Relaxed structures from a DFT study of an N dangling bond (backed by two Si) near the interface of Si3N4 on the polar faces of GaN

They can include metastable forms and reference structures, such as a clean host or a free molecule. Learned potentials proposed many of the starting structures, and made any amorphous part.

A reaction's end (Ga75H22N146Si50, net moment 1 μB), relaxed in r2SCAN:
293
Lattice="11.4786 0 0 -0.4415 11.4701 0 -0.2932 -0.2245 23.9293" pbc="T T T"
H 7.247 10.303 0.026
N 10.159 1.23 0.448
N 0.032 6.629 0.547
N 9.181 4.404 0.688
N 1.685 0.433 0.844
N 6.992 1.966 0.8
N 3.837 2.714 0.843
N 0.76 3.567 0.839
N 6.131 4.981 0.765
N 2.167 8.857 0.832
N 10.538 9.636 0.785
N 4.301 11.091 0.785
N 3.057 5.777 0.866
N 8.304 7.356 0.93
N 5.265 8.079 0.895
N 7.417 10.405 1.016
Ga 8.737 2.499 1.253
Ga 10.134 7.84 1.349
Ga 9.232 10.973 1.32
Ga 6.528 0.274 1.449
Ga 0.402 1.679 1.361
Ga 5.691 3.172 1.41
Ga 10.949 4.875 1.421
Ga 4.752 6.262 1.414
Ga 1.784 7.03 1.366
Ga 0.841 10.183 1.387
Ga 3.372 0.901 1.458
Ga 2.582 4.086 1.466
Ga 7.845 5.561 1.461
Ga 3.917 9.338 1.494
Ga 6.999 8.615 1.561
N 0.356 1.743 3.339
N 8.797 2.506 3.272
N 10.968 4.834 3.341
N 10.107 7.849 3.312
N 9.221 10.94 3.3
N 6.534 0.199 3.403
N 3.475 0.949 3.408
N 5.655 3.262 3.37
N 2.571 4.004 3.409
N 7.876 5.551 3.381
N 4.816 6.318 3.385
N 1.694 7.091 3.352
N 3.911 9.366 3.413
N 0.816 10.125 3.362
N 7.004 8.614 3.465
Ga 1.682 0.452 3.989
Ga 10.092 1.239 3.993
Ga 7.014 1.998 3.961
Ga 3.902 2.736 4.029
Ga 0.804 3.511 3.999
Ga 9.212 4.269 3.984
Ga 6.103 5.032 4.021
Ga 3.026 5.809 3.983
Ga -0.05 6.604 4.017
Ga 8.353 7.337 4.017
Ga 2.123 8.864 4.021
Ga 10.532 9.649 3.977
Ga 7.457 10.43 4.008
Ga 5.23 8.085 4.059
Ga 4.345 11.159 4.057
N 7.01 1.99 5.933
N 9.218 4.277 5.936
N 3.026 5.808 5.948
N 10.531 9.651 5.937
N 1.69 0.46 5.962
N 10.095 1.227 5.958
N 3.905 2.746 5.979
N 0.812 3.513 5.956
N 6.118 5.035 5.963
N -0.063 6.586 5.964
N 8.346 7.347 5.959
N 5.23 8.098 5.993
N 2.133 8.879 5.97
N 7.457 10.418 5.961
N 4.346 11.162 6.001
Ga 6.563 0.212 6.601
Ga 3.449 0.968 6.622
Ga 0.382 1.734 6.625
Ga 8.766 2.496 6.588
Ga 5.677 3.247 6.594
Ga 2.58 4.027 6.6
Ga 10.983 4.792 6.592
Ga 7.888 5.556 6.566
Ga 4.788 6.303 6.601
Ga 1.716 7.089 6.593
Ga 10.106 7.882 6.601
Ga 7.007 8.628 6.577
Ga 3.898 9.374 6.613
Ga 0.812 10.154 6.621
Ga 9.219 10.915 6.613
N 8.763 2.502 8.542
N 5.673 3.241 8.546
N 10.998 4.795 8.546
N 7.886 5.569 8.504
N 4.795 6.292 8.548
N 1.724 7.093 8.534
N 10.114 7.91 8.55
N 7.002 8.632 8.521
N 6.553 0.2 8.564
N 3.45 0.971 8.577
N 0.391 1.73 8.599
N 2.584 4.023 8.558
N 3.898 9.361 8.552
N 0.821 10.152 8.592
N 9.219 10.915 8.575
Ga 9.211 4.304 9.132
Ga -0.047 6.608 9.135
Ga 8.34 7.36 9.122
Ga 5.24 8.087 9.142
Ga 10.088 1.234 9.202
Ga 6.998 1.984 9.193
Ga 3.904 2.754 9.217
Ga 0.841 3.516 9.238
Ga 6.135 5.021 9.16
Ga 3.02 5.805 9.198
Ga 2.14 8.864 9.223
Ga 7.448 10.402 9.191
Ga 4.323 11.146 9.178
Ga 1.712 0.446 9.283
Ga 10.551 9.685 9.285
N 8.353 7.383 11.036
N 10.063 1.254 11.147
N 9.21 4.344 11.059
N 6.152 4.989 11.112
N 3.014 5.807 11.144
N -0.049 6.645 11.054
N 5.253 8.052 11.078
N 4.284 11.099 11.114
N 6.999 1.968 11.164
N 3.905 2.76 11.171
N 0.839 3.527 11.235
N 2.154 8.839 11.18
N 7.434 10.4 11.16
N 1.723 0.431 11.263
N 10.56 9.749 11.319
Ga 10.98 4.874 11.637
Ga 6.481 0.161 11.721
Ga 8.773 2.576 11.71
Ga 7.881 5.63 11.719
Ga 4.807 6.257 11.706
Ga 10.1 7.903 11.734
Ga 7.006 8.591 11.706
Ga 5.673 3.224 11.783
Ga 1.686 7.057 11.816
Ga 3.94 9.288 11.752
Ga 3.494 0.968 11.866
Ga 0.359 1.713 11.851
Ga 2.613 4.055 11.918
Ga 9.132 11.004 11.87
Ga 0.936 10.109 12.012
H 3.749 1.119 13.444
H 0.213 1.506 13.387
N 6.109 0.003 13.553
N 8.939 2.971 13.582
N 10.845 5.21 13.569
N 8.116 5.781 13.627
N 5.029 6.105 13.602
N 10.012 7.825 13.633
N 6.994 8.283 13.595
N 1.419 7.132 13.74
N 4.071 8.686 13.745
N 2.964 4.278 13.788
N 9.032 -0.008 13.936
N 5.587 3.139 13.874
H 0.03 4.538 13.993
N 1.573 9.816 13.96
H 6.559 3.39 14.095
Si 9.217 4.606 14.07
H 4.277 9.624 14.127
Si 8.413 7.422 14.155
Si 5.506 7.613 14.199
Si -0.199 6.845 14.263
H 0.499 2.619 14.436
Si 4.559 4.655 14.352
Si 2.397 8.341 14.482
H 9.331 10.961 14.484
Si 5.609 1.332 14.589
Si 6.964 11.169 14.624
Si 8.848 1.704 14.716
N 0.597 3.368 15.127
N 7.269 1.369 15.288
Si 2.199 3.902 15.259
Si 0.891 10.584 15.256
N 1.518 0.787 15.516
N 9.321 4.348 15.733
N 10.664 10.631 15.679
N 3.371 2.72 15.842
N 4.658 0.446 15.904
N 10.102 1.829 15.921
N 5.697 7.64 15.911
N 8.468 7.86 15.857
N 6.589 10.167 15.931
N -0.404 6.762 16.009
N 4.652 4.834 16.085
Si 10.681 3.438 16.153
N 2.808 8.033 16.169
Si -0.103 0.785 16.295
Si 3.02 1.162 16.282
H 7.399 4.102 16.395
H 6.737 4.437 16.386
N 1.935 5.252 16.384
Si 7.04 8.581 16.449
Si 9.787 7.547 16.902
Si 4.376 7.916 16.904
N 1.28 10.002 16.896
Si 5.27 10.855 16.923
Si 4.512 3.335 16.989
H 6.398 2.066 17.09
Si 3.415 5.393 17.208
Si 0.49 5.741 17.154
Si -0.373 10.172 17.3
N 4.247 9.567 17.533
N -0.382 4.194 17.607
Si 2.51 9.154 17.606
N 5.653 2.34 17.735
N 2.587 1.339 17.93
H 6.788 6.084 17.871
N 10.291 8.893 17.941
N -0.145 0.293 18.011
N 9.4 6.419 18.108
N 4.049 6.69 18.106
N 6.849 0.113 18.18
N 3.465 3.996 18.199
N 7.084 8.76 18.16
H 2.034 0.599 18.337
H 8.743 2.118 18.647
N 0.603 6.737 18.59
Si 7.925 5.977 18.791
Si 2.659 2.717 18.942
Si 7.367 10.351 18.888
Si 10.047 3.88 19.034
N 9.645 2.194 19.112
Si 5.9 1.26 19.16
N 8.341 4.406 19.327
N 2.108 8.838 19.341
Si 10.36 0.672 19.423
Si 10.564 6.505 19.381
N 8.975 10.661 19.508
Si 10.106 9.283 19.644
Si 6.505 8.109 19.726
Si 4.272 6.264 19.829
Si 1.604 7.256 19.944
N 4.97 -0.08 19.959
N 1.286 3.011 19.969
N 3.804 2.29 20.126
N 10.921 4.961 20.069
N 5.421 4.888 20.166
N 2.561 5.847 20.276
N 7.502 6.846 20.256
N 9.901 7.764 20.333
N 4.895 7.909 20.277
N 6.636 9.742 20.325
N 6.393 2.459 20.376
Si 7.11 4.023 20.437
N 2.137 0.308 20.516
Si 1.114 4.639 20.613
N -0.03 9.879 20.595
Si 1.714 10.052 20.588
Si 3.769 0.73 20.802
Si 4.889 3.357 20.76
Si 4.778 9.722 20.81
N 10.982 0.925 21.141
Si 1.124 1.585 21.062
H -0.392 10.69 21.113
Si 8.691 7.362 21.477
H 0.162 8.222 21.524
N 0.704 7.359 21.566
N 3.133 9.864 21.684
Si 7.256 10.083 21.924
N 8.359 0.276 22.153
N 7.361 4.292 22.176
N 0.768 4.821 22.322
N 8.2 8.736 22.331
N 4.513 3.63 22.418
N 9.546 6.017 22.368
N 5.526 10.136 22.412
H 7.558 0.816 22.502
N 4.074 0.931 22.478
Si 9.799 1.251 22.504
N 1.671 2.292 22.543
N 10.117 3.026 22.525
H 5.493 6.114 22.563
Si -0.164 6.231 22.653
Si 8.966 4.388 22.839
Si 5.785 4.716 22.944
Si 0.376 3.345 23.046
Si 4.047 10.819 22.964
Si 3.425 2.399 23.051
H 1.933 8.632 23.74
H 10.173 9.396 23.693
H 7.956 7.288 23.848
H 5.011 7.911 23.805

A reaction's end (Ga75H22N146Si50, net moment 1 μB), relaxed in r2SCAN:
293
Lattice="11.4786 0 0 -0.4415 11.4701 0 -0.2932 -0.2245 23.9293" pbc="T T T"
H 7.245 10.304 0.026
N 10.161 1.233 0.448
N 0.033 6.63 0.548
N 9.184 4.406 0.69
N 1.686 0.434 0.843
N 6.993 1.967 0.8
N 3.839 2.715 0.843
N 0.763 3.568 0.841
N 6.132 4.982 0.768
N 2.168 8.858 0.833
N 10.539 9.637 0.785
N 4.303 11.093 0.786
N 3.058 5.778 0.866
N 8.305 7.357 0.93
N 5.265 8.08 0.896
N 7.418 10.406 1.015
Ga 8.738 2.5 1.255
Ga 9.233 10.974 1.32
Ga 0.404 1.68 1.362
Ga 5.692 3.173 1.412
Ga 10.951 4.876 1.423
Ga 4.753 6.263 1.416
Ga 1.785 7.031 1.368
Ga 10.135 7.841 1.351
Ga 0.842 10.185 1.388
Ga 6.529 0.276 1.451
Ga 3.373 0.903 1.459
Ga 2.584 4.088 1.468
Ga 7.846 5.562 1.463
Ga 3.918 9.34 1.495
Ga 6.999 8.616 1.562
N 0.357 1.743 3.34
N 8.797 2.506 3.273
N 10.968 4.834 3.343
N 10.107 7.849 3.313
N 9.221 10.94 3.3
N 6.534 0.199 3.404
N 3.474 0.95 3.408
N 5.655 3.262 3.372
N 2.571 4.004 3.41
N 7.876 5.551 3.383
N 4.816 6.319 3.386
N 1.694 7.092 3.353
N 3.91 9.366 3.414
N 0.816 10.125 3.363
N 7.003 8.615 3.465
Ga 1.682 0.452 3.99
Ga 10.092 1.239 3.994
Ga 7.013 1.998 3.963
Ga 3.902 2.736 4.031
Ga 0.804 3.511 4.001
Ga 9.211 4.269 3.985
Ga 6.103 5.032 4.023
Ga 3.025 5.809 3.986
Ga -0.051 6.604 4.018
Ga 8.352 7.337 4.019
Ga 2.122 8.864 4.023
Ga 10.532 9.649 3.978
Ga 7.457 10.43 4.009
Ga 5.23 8.085 4.06
Ga 4.345 11.159 4.058
N 7.009 1.99 5.934
N 9.216 4.277 5.936
N 3.023 5.807 5.95
N 10.53 9.65 5.938
N 1.688 0.459 5.963
N 10.094 1.226 5.958
N 3.903 2.745 5.981
N 0.81 3.512 5.956
N 6.116 5.035 5.964
N -0.065 6.585 5.965
N 8.344 7.346 5.96
N 5.228 8.098 5.994
N 2.131 8.878 5.972
N 7.455 10.416 5.961
N 4.344 11.162 6.002
Ga 6.561 0.211 6.602
Ga 3.447 0.967 6.624
Ga 0.381 1.734 6.626
Ga 8.764 2.495 6.589
Ga 5.675 3.246 6.595
Ga 2.578 4.026 6.602
Ga 10.981 4.791 6.594
Ga 7.885 5.555 6.566
Ga 4.785 6.302 6.602
Ga 1.714 7.088 6.596
Ga 10.104 7.88 6.603
Ga 7.005 8.627 6.579
Ga 3.895 9.373 6.614
Ga 0.81 10.153 6.623
Ga 9.217 10.913 6.612
N 8.761 2.499 8.542
N 5.669 3.239 8.546
N 10.994 4.793 8.546
N 7.882 5.568 8.504
N 4.79 6.291 8.549
N 1.72 7.091 8.537
N 6.998 8.63 8.522
N 6.549 0.197 8.563
N 3.447 0.969 8.579
N 0.39 1.73 8.599
N 2.579 4.021 8.56
N 10.111 7.907 8.553
N 3.894 9.359 8.553
N 0.818 10.151 8.594
N 9.216 10.912 8.573
Ga 9.207 4.303 9.132
Ga -0.052 6.604 9.14
Ga 8.336 7.357 9.123
Ga 5.236 8.085 9.143
Ga 10.088 1.23 9.199
Ga 6.995 1.981 9.192
Ga 3.899 2.753 9.219
Ga 0.836 3.516 9.243
Ga 6.13 5.019 9.16
Ga 3.015 5.803 9.201
Ga 2.136 8.862 9.225
Ga 7.445 10.4 9.19
Ga 4.32 11.144 9.178
Ga 1.709 0.445 9.286
Ga 10.548 9.682 9.286
N 8.348 7.38 11.038
N 10.065 1.245 11.139
N 9.201 4.342 11.056
N 6.144 4.986 11.111
N 3.008 5.804 11.147
N -0.056 6.639 11.059
N 5.248 8.049 11.079
N 4.279 11.096 11.114
N 6.996 1.963 11.161
N 3.899 2.759 11.174
N 0.831 3.528 11.24
N 2.148 8.835 11.183
N 7.432 10.396 11.159
N 1.719 0.43 11.267
N 10.557 9.745 11.32
Ga 6.478 0.157 11.718
Ga 8.776 2.567 11.703
Ga 10.966 4.87 11.651
Ga 7.873 5.626 11.717
Ga 4.8 6.254 11.706
Ga 10.095 7.9 11.735
Ga 7.001 8.589 11.706
Ga 5.67 3.219 11.78
Ga 1.679 7.053 11.819
Ga 3.935 9.285 11.753
Ga 3.491 0.966 11.867
Ga 0.354 1.713 11.855
Ga 2.606 4.053 11.924
Ga 9.13 11.002 11.87
Ga 0.932 10.106 12.013
H 3.757 1.117 13.446
H 0.211 1.518 13.392
N 6.104 -0.009 13.549
N 8.95 2.951 13.558
N 10.805 5.201 13.583
N 8.089 5.776 13.633
N 5.018 6.101 13.602
N 10.002 7.821 13.633
N 6.987 8.282 13.596
N 1.407 7.126 13.742
N 4.062 8.68 13.747
N 2.953 4.275 13.798
N 9.029 -0.012 13.935
N 5.578 3.131 13.868
H -0.005 4.535 14.002
N 1.569 9.813 13.963
H 6.547 3.383 14.1
Si 9.164 4.576 14.075
H 4.267 9.617 14.128
Si 8.405 7.42 14.152
Si 5.499 7.608 14.198
Si -0.212 6.838 14.268
Si 4.556 4.649 14.355
H 0.46 2.648 14.452
Si 2.388 8.335 14.485
H 9.327 10.96 14.483
Si 5.602 1.323 14.579
Si 6.962 11.164 14.619
Si 8.838 1.707 14.713
N 0.562 3.39 15.15
N 7.26 1.363 15.28
Si 2.182 3.902 15.268
Si 0.896 10.592 15.258
N 1.521 0.799 15.511
N 9.246 4.35 15.744
N 10.67 10.638 15.683
N 4.657 0.449 15.904
N 10.098 1.834 15.913
N 3.371 2.732 15.85
N 5.696 7.641 15.91
N 8.471 7.856 15.86
N 6.591 10.166 15.931
N -0.385 6.789 16.019
N 4.687 4.836 16.086
Si 10.633 3.452 16.175
N 2.806 8.036 16.173
Si -0.103 0.798 16.287
Si 3.022 1.17 16.283
H 7.104 4.046 16.295
H 9.103 5.142 16.354
N 1.947 5.25 16.399
Si 7.04 8.581 16.447
Si 9.806 7.583 16.903
Si 4.377 7.919 16.905
N 1.29 10.021 16.901
Si 5.272 10.857 16.922
Si 4.539 3.34 16.983
H 6.409 2.048 17.078
Si 3.437 5.391 17.208
Si 0.499 5.749 17.158
Si -0.362 10.191 17.305
N 4.25 9.569 17.535
N 11.08 4.2 17.62
Si 2.513 9.16 17.608
N 5.676 2.339 17.73
H 6.806 6.046 17.847
N 2.592 1.345 17.931
N 10.303 8.91 17.947
N -0.144 0.309 18.009
N 9.398 6.428 18.091
N 4.06 6.692 18.107
N 6.854 0.112 18.179
N 3.493 3.997 18.201
N 7.088 8.759 18.159
H 2.042 0.605 18.342
N 0.606 6.742 18.594
H 8.745 2.13 18.651
Si 7.926 5.984 18.799
Si 2.671 2.724 18.94
Si 7.373 10.353 18.887
N 9.643 2.197 19.125
Si 10.063 3.878 19.055
Si 5.911 1.262 19.16
N 8.355 4.418 19.339
N 2.109 8.843 19.343
Si 10.363 0.678 19.425
Si 10.567 6.504 19.377
N 8.98 10.664 19.511
Si 6.504 8.117 19.726
Si 10.111 9.289 19.651
Si 4.277 6.268 19.83
Si 1.606 7.261 19.948
N 4.976 -0.076 19.96
N 1.297 3.02 19.969
N 3.812 2.293 20.127
N 10.928 4.969 20.08
N 5.429 4.894 20.171
N 2.566 5.853 20.278
N 7.501 6.853 20.254
N 9.9 7.763 20.323
N 4.896 7.915 20.279
N 6.641 9.746 20.324
N 6.401 2.465 20.374
Si 7.117 4.028 20.441
N 2.142 0.312 20.515
Si 1.125 4.646 20.617
N -0.027 9.882 20.605
Si 1.719 10.057 20.591
Si 3.775 0.734 20.803
Si 4.896 3.36 20.76
Si 4.781 9.728 20.812
N 10.989 0.931 21.141
Si 1.13 1.592 21.06
H -0.387 10.696 21.121
Si 8.696 7.366 21.477
H 0.166 8.228 21.528
N 0.706 7.363 21.569
N 3.138 9.869 21.686
Si 7.261 10.088 21.923
N 8.364 0.28 22.153
N 7.365 4.296 22.179
N 0.774 4.825 22.327
N 8.207 8.741 22.327
N 4.518 3.632 22.419
N 9.548 6.022 22.369
N 5.531 10.14 22.412
H 7.564 0.819 22.506
N 4.078 0.934 22.479
Si 9.803 1.255 22.505
N 1.676 2.296 22.543
N 10.121 3.03 22.525
H 5.496 6.117 22.567
Si -0.161 6.234 22.655
Si 8.97 4.392 22.842
Si 5.788 4.72 22.947
Si 0.381 3.349 23.048
Si 4.052 10.823 22.966
Si 3.429 2.402 23.051
H 1.933 8.632 23.74
H 10.174 9.397 23.693
H 7.957 7.287 23.849
H 5.011 7.911 23.806

A reaction's end (Ga75H22N146Si50, net moment 1 μB), relaxed in HSE06:
293
Lattice="11.4786 0 0 -0.4415 11.4701 0 -0.2932 -0.2245 23.9293" pbc="T T T"
H 7.251 10.298 0.026
N 10.161 1.23 0.447
N 0.03 6.63 0.54
N 9.183 4.405 0.684
N 6.994 1.965 0.819
N 3.838 2.714 0.839
N 0.762 3.567 0.835
N 6.132 4.981 0.762
N 2.167 8.858 0.839
N 10.539 9.636 0.793
N 4.304 11.088 0.778
N 1.686 0.433 0.863
N 3.056 5.777 0.886
N 8.306 7.358 0.931
N 5.267 8.079 0.902
N 7.419 10.402 1.014
Ga 8.74 2.5 1.254
Ga 9.232 10.972 1.322
Ga 0.403 1.682 1.361
Ga 5.691 3.174 1.409
Ga 10.951 4.875 1.414
Ga 4.754 6.261 1.417
Ga 1.781 7.03 1.367
Ga 10.136 7.84 1.353
Ga 0.841 10.183 1.396
Ga 6.53 0.27 1.45
Ga 3.377 0.902 1.455
Ga 2.582 4.083 1.466
Ga 7.846 5.562 1.457
Ga 3.918 9.338 1.496
Ga 7.001 8.615 1.565
N 0.355 1.744 3.34
N 8.799 2.506 3.273
N 10.968 4.834 3.337
N 10.108 7.847 3.316
N 9.221 10.939 3.303
N 6.535 0.196 3.405
N 3.478 0.948 3.407
N 5.655 3.263 3.371
N 2.571 4.001 3.41
N 7.877 5.55 3.379
N 4.818 6.317 3.388
N 1.692 7.091 3.355
N 3.912 9.365 3.415
N 0.816 10.123 3.369
N 7.005 8.613 3.469
Ga 1.684 0.453 3.986
Ga 10.093 1.238 3.994
Ga 7.014 1.997 3.957
Ga 3.903 2.735 4.029
Ga 0.803 3.511 3.999
Ga 9.213 4.269 3.982
Ga 6.105 5.03 4.022
Ga 3.026 5.807 3.979
Ga -0.051 6.602 4.018
Ga 8.353 7.334 4.019
Ga 2.124 8.862 4.024
Ga 10.531 9.648 3.979
Ga 7.458 10.429 4.011
Ga 5.231 8.084 4.06
Ga 4.346 11.158 4.059
N 7.011 1.988 5.931
N 9.218 4.276 5.935
N 3.026 5.806 5.947
N 10.53 9.649 5.939
N 1.69 0.459 5.961
N 10.095 1.225 5.959
N 3.906 2.744 5.979
N 0.811 3.512 5.956
N 6.119 5.034 5.964
N -0.063 6.583 5.965
N 8.346 7.345 5.961
N 5.23 8.096 5.994
N 2.134 8.876 5.972
N 7.457 10.415 5.963
N 4.347 11.16 6.002
Ga 6.563 0.211 6.601
Ga 3.449 0.966 6.621
Ga 0.382 1.732 6.622
Ga 8.765 2.494 6.587
Ga 5.677 3.244 6.592
Ga 2.581 4.025 6.598
Ga 10.982 4.79 6.592
Ga 7.888 5.553 6.567
Ga 4.787 6.3 6.6
Ga 1.716 7.086 6.592
Ga 10.106 7.879 6.602
Ga 7.007 8.626 6.579
Ga 3.898 9.372 6.614
Ga 0.812 10.152 6.619
Ga 9.219 10.913 6.614
N 8.762 2.5 8.541
N 5.673 3.239 8.544
N 10.997 4.793 8.546
N 7.886 5.566 8.505
N 4.794 6.29 8.548
N 1.723 7.09 8.535
N 7.001 8.629 8.523
N 6.553 0.197 8.564
N 3.451 0.967 8.577
N 0.391 1.728 8.596
N 2.584 4.021 8.557
N 10.113 7.907 8.551
N 3.898 9.358 8.553
N 0.821 10.148 8.591
N 9.218 10.912 8.576
Ga 9.21 4.301 9.132
Ga -0.048 6.605 9.136
Ga 8.339 7.357 9.122
Ga 5.239 8.083 9.142
Ga 10.089 1.232 9.198
Ga 6.997 1.981 9.191
Ga 3.904 2.751 9.214
Ga 0.841 3.514 9.235
Ga 6.133 5.018 9.159
Ga 3.019 5.802 9.198
Ga 2.139 8.861 9.221
Ga 7.446 10.399 9.192
Ga 4.324 11.143 9.178
Ga 1.711 0.442 9.278
Ga 10.551 9.681 9.284
N 8.351 7.38 11.036
N 10.063 1.25 11.143
N 9.21 4.34 11.06
N 6.151 4.984 11.111
N 3.013 5.805 11.145
N -0.051 6.641 11.055
N 5.253 8.046 11.079
N 4.287 11.092 11.115
N 6.998 1.965 11.162
N 3.905 2.757 11.169
N 0.839 3.526 11.23
N 2.152 8.835 11.179
N 7.433 10.396 11.163
N 1.722 0.426 11.257
N 10.559 9.744 11.318
Ga 10.98 4.87 11.637
Ga 6.481 0.159 11.722
Ga 8.773 2.57 11.707
Ga 7.88 5.626 11.716
Ga 4.807 6.251 11.707
Ga 10.097 7.898 11.735
Ga 7.005 8.586 11.708
Ga 3.938 9.281 11.748
Ga 0.361 1.711 11.842
Ga 5.671 3.219 11.78
Ga 1.683 7.055 11.816
Ga 3.494 0.962 11.86
Ga 2.615 4.052 11.915
Ga 9.133 11.002 11.863
Ga 0.935 10.106 12.007
H 3.734 1.11 13.442
H 0.217 1.505 13.384
N 6.114 0.018 13.557
N 8.94 2.964 13.577
N 10.844 5.202 13.571
N 8.117 5.774 13.625
N 5.032 6.093 13.603
N 10.005 7.815 13.632
N 6.99 8.271 13.597
N 1.41 7.135 13.74
N 4.066 8.676 13.743
N 2.961 4.278 13.789
N 9.031 -0.005 13.942
N 5.582 3.131 13.881
H 0.025 4.534 13.999
N 1.571 9.813 13.96
H 6.551 3.386 14.1
Si 9.217 4.598 14.058
H 4.275 9.609 14.127
Si 8.409 7.412 14.156
Si 5.502 7.603 14.198
Si -0.206 6.84 14.262
H 0.507 2.617 14.45
Si 4.553 4.647 14.356
Si 2.392 8.34 14.481
H 9.328 10.968 14.489
Si 5.618 1.34 14.597
Si 6.964 11.177 14.629
Si 8.854 1.703 14.716
N 0.6 3.37 15.134
N 7.274 1.372 15.294
Si 2.202 3.91 15.265
Si 0.896 10.584 15.258
N 1.524 0.787 15.519
N 9.305 4.321 15.723
N 10.671 10.636 15.678
N 3.372 2.727 15.841
N 4.663 0.458 15.904
N 10.113 1.83 15.915
N 5.694 7.64 15.909
N 8.464 7.856 15.858
N 6.588 10.169 15.93
N -0.412 6.756 16.006
N 4.643 4.834 16.087
Si 10.685 3.438 16.154
N 2.807 8.034 16.169
Si -0.094 0.786 16.293
Si 3.025 1.168 16.283
N 1.93 5.253 16.392
Si 7.037 8.583 16.443
H 7.394 4.158 16.465
H 6.733 4.497 16.466
Si 9.786 7.547 16.901
Si 4.376 7.92 16.902
N 1.28 10.004 16.894
Si 5.271 10.86 16.922
Si 4.507 3.337 16.991
H 6.386 2.055 17.089
Si 3.411 5.396 17.21
Si 0.48 5.742 17.155
Si -0.371 10.175 17.298
N 4.243 9.571 17.522
N 11.087 4.203 17.604
Si 2.51 9.153 17.6
N 5.643 2.334 17.732
N 2.584 1.349 17.926
H 6.785 6.108 17.888
N 10.29 8.894 17.934
N -0.143 0.294 18.007
N 9.403 6.42 18.11
N 4.047 6.695 18.104
N 6.837 0.116 18.179
N 3.469 4.001 18.205
N 7.081 8.766 18.156
H 2.03 0.61 18.331
N 0.6 6.742 18.585
H 8.739 2.131 18.678
Si 7.929 5.986 18.8
Si 2.665 2.718 18.945
Si 7.362 10.357 18.882
Si 10.05 3.891 19.031
N 9.655 2.204 19.108
Si 5.886 1.267 19.159
N 8.344 4.415 19.334
N 2.111 8.838 19.334
Si 10.364 0.678 19.42
Si 10.566 6.512 19.384
N 8.974 10.668 19.497
Si 10.103 9.289 19.633
Si 6.505 8.114 19.721
Si 4.272 6.269 19.824
Si 1.602 7.257 19.934
N 4.972 -0.08 19.958
N 1.297 3.019 19.972
N 3.816 2.282 20.12
N 10.926 4.968 20.068
N 5.421 4.894 20.175
N 2.56 5.853 20.271
N 7.503 6.853 20.259
N 9.898 7.773 20.33
N 4.896 7.915 20.269
N 6.637 9.745 20.32
N 6.393 2.471 20.367
Si 7.106 4.037 20.436
N 2.136 0.312 20.508
Si 1.118 4.649 20.61
N -0.027 9.885 20.577
Si 1.717 10.056 20.574
Si 3.769 0.722 20.804
Si 4.893 3.355 20.759
Si 4.781 9.729 20.803
N 10.987 0.928 21.139
Si 1.128 1.593 21.057
H -0.386 10.695 21.096
N 0.694 7.355 21.547
Si 8.691 7.369 21.475
H 0.147 8.212 21.494
N 3.138 9.879 21.67
Si 7.26 10.085 21.918
N 8.368 0.272 22.155
N 7.362 4.295 22.174
N 0.768 4.823 22.319
N 8.197 8.737 22.33
N 4.515 3.625 22.416
N 9.544 6.02 22.363
N 5.528 10.139 22.402
H 7.565 0.817 22.484
N 4.07 0.931 22.478
Si 9.805 1.251 22.506
N 1.673 2.295 22.541
N 10.119 3.025 22.527
H 5.485 6.11 22.561
Si -0.169 6.229 22.643
Si 8.968 4.39 22.837
Si 5.785 4.714 22.939
Si 3.425 2.399 23.047
Si 0.376 3.346 23.042
Si 4.051 10.821 22.956
H 1.93 8.636 23.748
H 10.176 9.396 23.704
H 5.015 7.909 23.814
H 7.962 7.295 23.852
